According to r2SCAN+rVV10, Te5 Ti4 [C2/m, #12] (remark: the magnetic order is undecided) has a net magnetic moment μ of 0.44 μB/atom.